InGaZnO4 (amorphous), Zn atom (neighbours O at 1.99, 2.00 and 2.00 Å; nearest metal Zn at 2.70 Å; 1.91 Å from the defect) with the most spin in its sphere at an O vacancy holding one H (charge 0; as H on metal; the missing O was bonded to 1 Ga and 3 Zn; nearest metals Zn at 1.7 Å, Zn at 1.9 Å, Ga at 2.1 Å, Zn at 2.2 Å and In at 3.4 Å) / HSE06 on r2SCAN geometries (remark: a learned potential made the glass; it may ionize in a larger cell; this form is never the stable one in HSE06) / net s spin on the atom (in its PAW sphere) 0.086 electrons / net p spin on the atom (in its PAW sphere) 0.060 electrons / net d spin on the atom (in its PAW sphere) -0.004 electrons